Computed values

DFT (r2SCAN) run on NbC [Fm-3m], Ti migration by the vacancy mechanism, on Nb's site, paired with a vacancy of Nb finished: Bader charge of Ti (in the lowest state) = 1.77 e, magnetic moment of Ti (in the lowest state) = 0 μB, relaxation volume (in the lowest state) = -5.1 Å³, shortest Ti-C distance (in the lowest state) = 2.21 Å
r²SCAN on r²SCAN+rVV10 geometries run on TiN(100) (clean surface), surface Ti atom (bonded to 5 N, and to F of the adsorbate; 0.1 Å below the adsorbate-free surface's top heavy atom) beside intact adsorbed CF3, adsorbed at a surface density of 0.86 × 10¹⁴ per cm² finished: Bader charge of Ti (ground state) = 1.89 e, Bader charge of Ti (with the core hole, counting its charge) = 1.52 e
DFT (r2SCAN) run on metal-insulator-metal stack (amorphous SiO2, TiN(001) electrodes, O excess of 1.7 atoms/nm²), Ti atom (bonded to 6 N at 1.98 to 2.37 Å; bonded to the added N; in the electrode's outer plane) at N on O's site (1.9 Å into the amorphous SiO2 from the electrode's outer plane) in a stack (remark: one small model of the interface) finished: Bader charge of Ti (ground state) = 1.95 e
DFT (r2SCAN) run on monoclinic HfO2(001) film with Ti3AlC(001) top and bottom electrodes, Ti atom (bonded to 1 C at 2.13 Å, 4 Al at 2.68 to 3.00 Å and 1 Hf at 3.19 Å; 2.9 Å from the defect's centre; in the electrode's outer plane) at F on O's site (2.7 Å into the monoclinic HfO2(001) from the electrode's outer plane) in a stack (remark: one small model of the interface; atoms move off their sites; the stack's own moments are left out) finished: Bader charge of Ti (ground state) = 0.95 e